First-principles data

According to ωB97M-V/SMD//B3LYP-D4, SiH(SiH3)2-SiH3 + H2O2 + H3O⁺ in water, oxidation at the Si-Si bond (cluster model of silicon) (3 additional explicit water molecules, 1 M preassociated etchant, single-step oxidation) (remark: this method missed its lab check) has an electronic energy of the transition state relative to the separated reactants (2 Si-O bonds form, Si-Si breaks, O-O breaks and 3 H transfers) of 76.9 kJ/mol.
According to ωB97M-V/SMD//B3LYP-D4, Si–H oxidation in SiH2(GeH3)–H (SiGe cluster model) by H2SO5(aq) (3 additional explicit water molecules, 1 M preassociated etchant, single-step oxidation) (remark: this method missed its lab check; probably too high, as this functional overestimates saddles with a long O-O bond) has an electronic energy of the transition state relative to the separated reactants (Si-O forms, H-O forms, Si-H breaks, O-O breaks and 2 H transfers) of 113.9 kJ/mol.